Computed values

intermetallic CoNi3 (R-3m, rhombohedral) (+1.6% equibiaxial strain in (0001)) was studied in HISS (remark: doubtful: it relaxed to a cell whose proportions differ from the given one's by over 8%), where its computed bandgap energy equals 0.00 eV.